Compound, Symmetry, Case, Theory, Result
Ba2LaRuO6, R-3, +1% uniaxial strain along [0001], DFT-HSE06, lattice parameter a 6.040 angstrom; c-axis lattice parameter 14.78 angstrom; mass density 6.513 g/cm^3; mean nearest-neighbor separation 2.154 angstrom; minimum first-shell coordination distance d_min of Ru 1.951 angstrom; largest Ru–ligand distance in the first coordination shell 1.951 angstrom
VRbN2, #227, constrained to the CsVN2 lattice, DFT-PBEsol, Poisson's ratio from the Hill-averaged bulk and shear moduli 0.338; longitudinal sound velocity vl (polycrystalline) 6.265 km/s; polycrystalline shear wave velocity 3.098 km/s; Debye temperature from elastic constants 396.6 K